DFT results

Crystal; Symmetry; Case; Functional; Surface energy σ [J m⁻²]
Cu6Au3Si; C2/m; (001) surface; r2SCAN; 1.12
As4CdIn4Se(11-23) surface; R3m, rhombohedral; -; r2SCAN+rVV10; 0.74